DFT results

a near-interface C_Si defect in Al2O3/4H-SiC(0001) (1.0 Å into 4H-SiC from interface 1, the Si face (0001) against Al2O3, site bonded to 3 C + 1 O) was studied in DFT-HSE06 (remark: one site in one model; a metastable level; includes a wider rearrangement of the stack; this method missed its lab check; includes rebonding), where its vertical level above valence band of 4H-SiC (charge +2 to +1) equals 1.94 eV, its relaxation energy after the vertical transition (charge +2 to +1) equals 1.78 eV and its mass-weighted displacement ΔQ between the charge states (+2/+1) equals 8.0 amu^½ Å.
Within DFT-PBEsol, a single nickel adatom at an A-type step, with its square microfacet, on Ti(0001) (remark: the same calculation in r2SCAN+rVV10 missed its lab check on barriers; the program warned about an electronic state) is found to have a hopping barrier on the upper terrace of 0.226 eV, a barrier for descending the step by a hop, from its upper edge of 1.320 eV and a barrier for descending the step by exchange, from its upper edge of 0.394 eV.